{"compound": "O-Co(CO)2*-modified a-SiO2 (4.1 OH per square nanometre), the chemisorbed product of O-H* + CoCp(CO)2 → O-Co(CO)2* + CpH", "system": "reaction Co(CO)2* + H2 → Co(CO)(H2)* + CO, cell footprint 1.45 nm², gas pressure set to 10 Pa", "method": "transition-state theory on optB88-vdW//r2SCAN+rVV10", "remark": "not checked against measurements; one patch of a glass that a learned potential made; the precursor's own reaction is doubtful; the slab has a lower form", "Ea for desorption of the gaseous product (Arrhenius, 250 °C) [eV]": 0.22, "log10 k in s⁻¹ for the product desorption step at 250 °C": 12.3}